Simulation summary

At the PBE level, Cd substituting for Sc (site 1 of 2) in Sc2In3GaN6 (space group P4mm) (1 in 8) shows a length of lattice vector a of 3.244 Å, a lattice parameter c of 13.83 Å, a ⟨d⟩ from the doped site to its 6 NNs of 2.428 Å and a volumetric strain based on volume per atom of 0.752 %.
According to r2SCAN, AgMgY (space group P31m) has a length of lattice vector a of 7.706 Å and a lattice parameter c of 4.106 Å.
According to r2SCAN, Bi substituting for Te (site 1 of 3) in Cd5Hg2SeTe6 (space group Imm2) (1 in 12) has a length of lattice vector a of 4.548 Å, a b-axis length of 32.31 Å, a lattice parameter c of 6.570 Å, a ⟨d⟩ from the doped site to its 4 NNs of 2.852 Å and a volumetric strain based on volume per atom of 0.404 %.
At the rev-vdW-DF2 level, FeSe (space group P4/nmm) (remark: doubtful) shows a length of lattice vector a of 3.644 Å, a lattice parameter c of 5.461 Å, a volumetric mass density of 6.176 g/cm^3, an average nearest-neighbor distance ⟨d<sub>NN</sub>⟩ of 2.300 Å and an average layer spacing d<sub>avg</sub> of 5.461 Å. In experiments on it, a = 3.77, c = 5.52 Å (anti-B10 (anti-PbO type), tetragonal, FeSex, x between 0.8 and 1.0) and the density is 6.78 g/cm³.
At the PBE level, N<sub>C</sub> in AlCNbW (space group P-6m2) (1 in every 8 substituted) shows a length of lattice vector a of 3.060 Å, a lattice parameter c of 13.76 Å, a ⟨d⟩ from the doped site to its 6 NNs of 2.167 Å and a volumetric strain based on volume per atom of -0.318 %.
According to PBE, Sr2CoReO6 (space group I4/m) (remark: not the ground state) has a length of lattice vector a of 5.584 Å, a lattice parameter c of 8.014 Å, a volumetric mass density of 6.864 g/cm^3, an average nearest-neighbor distance ⟨d<sub>NN</sub>⟩ of 2.075 Å and a shortest interatomic distance d<sub>min</sub> of 1.923 Å. As measured, it has a = 5.566, c = 7.951 Å (rock-salt-ordered double perovskite).
According to PBEsol, In<sub>Zn</sub> (site 4 of 5) in OZn (space group R3m) (doped with 6.67% indium) has a length of lattice vector a of 3.251 Å, a lattice parameter c of 39.64 Å, a ⟨d⟩ from the doped site to its 4 NNs of 2.093 Å and a volumetric strain based on volume per atom of 2.788 %.
According to PBEsol, ordered AlP<sub>0.5</sub>As<sub>0.5</sub> (space group Cm) has a length of lattice vector a of 20.46 Å, a b-axis length of 3.940 Å and a lattice parameter c of 6.822 Å.
At the PBE level, Ga<sub>Sn</sub> (site 1 of 2) in MgO<sub>10</sub>Sn<sub>4</sub>Zn (space group Amm2) (1 in every 12 substituted) shows a length of lattice vector a of 10.28 Å, a b-axis length of 3.988 Å, a lattice parameter c of 10.45 Å, a ⟨d⟩ from the doped site to its 6 NNs of 2.061 Å and a volumetric strain based on volume per atom of -1.217 %.
At the PBEsol level, AlAs<sub>3</sub>InSc (space group P3m1) shows a length of lattice vector a of 3.850 Å and a lattice parameter c of 9.475 Å.
According to PBEsol, ordered Hf<sub>0.5</sub>Zr<sub>0.5</sub>Si (space group Pmn2<sub>1</sub>) has a length of lattice vector a of 3.766 Å, a b-axis length of 6.888 Å and a lattice parameter c of 5.240 Å.
According to PBE, Fe<sub>Si</sub> in ordered Ge<sub>0.5</sub>Si<sub>0.5</sub>O<sub>2</sub> (space group Cmmm) (1 in every 4 substituted) has a length of lattice vector a of 6.175 Å, a b-axis length of 6.213 Å, a lattice parameter c of 2.837 Å, a ⟨d⟩ from the doped site to its 6 NNs of 1.891 Å and a volumetric strain based on volume per atom of 1.614 %.
According to LDA, Zr<sub>Ti</sub> in SiTi (space group Cmmm) (doped with 25% zirconium) has a length of lattice vector a of 3.648 Å, a b-axis length of 4.227 Å, a lattice parameter c of 3.818 Å, a ⟨d⟩ from the doped site to its 12 NNs of 2.760 Å and a volumetric strain based on volume per atom of 6.545 %.
According to PBEsol, GeSi<sub>11</sub> (space group P3m1) has a length of lattice vector a of 3.846 Å and a lattice parameter c of 19.05 Å.
At the rev-vdW-DF2 level, As<sub>S</sub> (next to 1 Sn and 2 Zr) in S<sub>4</sub>SnZr (space group P2/m) (1 in every 16 substituted) shows a length of lattice vector a of 5.724 Å, a b-axis length of 3.679 Å, a lattice parameter c of 6.525 Å and a volumetric strain based on volume per atom of -0.283 %.
According to r2SCAN, Zr substituting for Ti in TiGeSi (space group Fdd2) (8.33% Zr) has a length of lattice vector a of 4.931 Å, a b-axis length of 8.681 Å, a lattice parameter c of 8.468 Å, a ⟨d⟩ from the doped site to its 10 NNs of 2.791 Å and a volumetric strain based on volume per atom of 1.475 %.